Simulation summary

With HSE06 with spin–orbit coupling, we obtain for Ba4Si2Te5Se3 [P1] a largest principal value of the undoped σ/τ tensor at 900 K of 3e-05 ×10¹⁸ per Ω m s, an intrinsic conductivity per relaxation time σ/τ at 900 K along the second most conductive axis of 2.7e-05 ×10¹⁸ per Ω m s and an intrinsic conductivity per relaxation time σ/τ at 900 K along the least conductive axis of 7e-06 ×10¹⁸ per Ω m s.

With r2SCAN with spin–orbit coupling, we obtain for γ-GaSe [R3m] a relaxation-time-normalized electrical conductivity of the undoped crystal parallel to the a axis at 600 K of 3.8e-06 ×10¹⁸ per Ω m s, an undoped electrical conductivity over relaxation time along the c axis at 600 K of 8.2e-06 ×10¹⁸ per Ω m s and an undoped electrical conductivity over relaxation time along the c axis at 900 K of 0.0017 ×10¹⁸ per Ω m s.

With HSE06 with spin–orbit coupling, we obtain for rhombohedral ordered BaZr0.5Ti0.5S3 [R-3m] a ratio of electrical conductivity to relaxation time at 300 K without doping of 4e-06 ×10¹⁸ per Ω m s.

With HSE06 with spin–orbit coupling, we obtain for rhombohedral copper indium sulfide [R3m] a relaxation-time-normalized electrical conductivity of the undoped crystal parallel to the a axis at 300 K of 0.96 ×10¹⁸ per Ω m s, a relaxation-time-normalized electrical conductivity of the undoped crystal parallel to the a axis at 600 K of 2.7 ×10¹⁸ per Ω m s, a relaxation-time-normalized electrical conductivity of the undoped crystal parallel to the a axis at 900 K of 5.0 ×10¹⁸ per Ω m s, an undoped electrical conductivity over relaxation time along the c axis at 300 K of 0.46 ×10¹⁸ per Ω m s, an undoped electrical conductivity over relaxation time along the c axis at 600 K of 1.6 ×10¹⁸ per Ω m s and an undoped electrical conductivity over relaxation time along the c axis at 900 K of 3.1 ×10¹⁸ per Ω m s.

Calculations on rhombohedral BiSb3Te6 [R-3m] with r2SCAN with spin–orbit coupling (remark: The undoped crystal's own electrons and holes change the coefficient by 10 μV/K or more up to 10¹⁸ per cm³ at 300 K, up to 10¹⁹ at 600 K and up to 10²⁰ at 900 K, and the second set's often at heavier doping and lower temperature too. Those values hang on the gap, and on giving electrons and holes the same relaxation time. r2SCAN usually makes a gap too narrow. HSE06 gives these bands a gap of 0.14 eV) yield an undoped electrical conductivity over relaxation time along the c axis at 600 K of 1.2 ×10¹⁸ per Ω m s.

With r2SCAN with spin–orbit coupling, we obtain for Sn2Sb2Te4S [P-3m1] (remark: The undoped crystal's own electrons and holes change the coefficient by 10 μV/K or more up to 10¹⁸ per cm³ at 300 K, up to 10¹⁹ at 600 K and up to 10²⁰ at 900 K, and the second set's often at heavier doping and lower temperature too. Those values hang on the gap, and on giving electrons and holes the same relaxation time. r2SCAN usually makes a gap too narrow. HSE06 gives these bands a gap of 0.11 eV) a ratio of electrical conductivity to relaxation time at 300 K without doping of 0.18 ×10¹⁸ per Ω m s and a ratio of electrical conductivity to relaxation time at 900 K without doping of 3.3 ×10¹⁸ per Ω m s.

Calculations on alpha-tin monosulfide with HSE06 with spin–orbit coupling yield an undoped electrical conductivity over relaxation time along the c axis at 300 K of 3.6e-06 ×10¹⁸ per Ω m s.

With r2SCAN with spin–orbit coupling, we obtain for orthorhombic GeRuS [Pmn2_1] (remark: The undoped crystal's own electrons and holes change the coefficient by 10 μV/K or more up to 10¹⁸ per cm³ at 600 K and up to 10¹⁹ at 900 K, and the second set's often at heavier doping and lower temperature too. Those values, of which some even have their sign reversed, hang on the gap, and on giving electrons and holes the same relaxation time. r2SCAN usually makes a gap too narrow) a ratio of electrical conductivity to relaxation time at 300 K without doping of 2.7e-06 ×10¹⁸ per Ω m s.

Calculations on orthorhombic Sr2MgSbAs [Cmc2_1] with HSE06 with spin–orbit coupling yield a relaxation-time-normalized electrical conductivity of the undoped crystal parallel to the a axis at 600 K of 2.1e-05 ×10¹⁸ per Ω m s, an undoped electrical conductivity over relaxation time along the b axis at 600 K of 3.2e-06 ×10¹⁸ per Ω m s and an undoped electrical conductivity over relaxation time along the c axis at 600 K of 5.7e-06 ×10¹⁸ per Ω m s.

Calculations on rhombohedral ordered Hg0.2Cd0.8Te [R3m] with r2SCAN with spin–orbit coupling (remark: The undoped crystal's own electrons and holes change the coefficient by 10 μV/K or more up to 10¹⁸ per cm³ at 600 K and up to 10¹⁹ at 900 K, and the second set's often at heavier doping and lower temperature too. Those values, of which some even have their sign reversed, hang on the gap, and on giving electrons and holes the same relaxation time. r2SCAN usually makes a gap too narrow. HSE06 gives these bands a gap of 0.75 eV) yield an undoped electrical conductivity over relaxation time along the c axis at 300 K of 0.00027 ×10¹⁸ per Ω m s, an undoped electrical conductivity over relaxation time along the c axis at 600 K of 0.036 ×10¹⁸ per Ω m s and an undoped electrical conductivity over relaxation time along the c axis at 900 K of 0.21 ×10¹⁸ per Ω m s.

With r2SCAN with spin–orbit coupling, we obtain for orthorhombic Ca2CdAs2 [Cmc2_1] a relaxation-time-normalized electrical conductivity of the undoped crystal parallel to the a axis at 600 K of 1.1e-05 ×10¹⁸ per Ω m s, an undoped electrical conductivity over relaxation time along the b axis at 600 K of 5.7e-06 ×10¹⁸ per Ω m s and an undoped electrical conductivity over relaxation time along the c axis at 600 K of 5.4e-06 ×10¹⁸ per Ω m s.

Calculations on BaYCuSeS2 [Cmcm] with r2SCAN with spin–orbit coupling yield a relaxation-time-normalized electrical conductivity of the undoped crystal parallel to the a axis at 600 K of 2e-05 ×10¹⁸ per Ω m s, an undoped electrical conductivity over relaxation time along the b axis at 600 K of 5.4e-06 ×10¹⁸ per Ω m s and an undoped electrical conductivity over relaxation time along the c axis at 600 K of 8.8e-06 ×10¹⁸ per Ω m s.

With HSE06 with spin–orbit coupling, we obtain for triclinic NaP15 [P-1] a ratio of electrical conductivity to relaxation time at 900 K without doping of 3.6e-05 ×10¹⁸ per Ω m s.

With HSE06 with spin–orbit coupling, we obtain for hexagonal LaTeF [P6_3/mmc] a relaxation-time-normalized electrical conductivity of the undoped crystal parallel to the a axis at 600 K of 5.1e-06 ×10¹⁸ per Ω m s and an undoped electrical conductivity over relaxation time along the c axis at 600 K of 4.7e-06 ×10¹⁸ per Ω m s.

With HSE06 with spin–orbit coupling, we obtain for rhombohedral Hf2Ru3Sb2 [R3m] a relaxation-time-normalized electrical conductivity of the undoped crystal parallel to the a axis at 600 K of 0.00081 ×10¹⁸ per Ω m s, a relaxation-time-normalized electrical conductivity of the undoped crystal parallel to the a axis at 900 K of 0.047 ×10¹⁸ per Ω m s, an undoped electrical conductivity over relaxation time along the c axis at 600 K of 0.00086 ×10¹⁸ per Ω m s and an undoped electrical conductivity over relaxation time along the c axis at 900 K of 0.045 ×10¹⁸ per Ω m s.

With r2SCAN with spin–orbit coupling, we obtain for triclinic PbC12N4H10Cl2 [P-1] a ratio of electrical conductivity to relaxation time at 900 K without doping of 3e-05 ×10¹⁸ per Ω m s.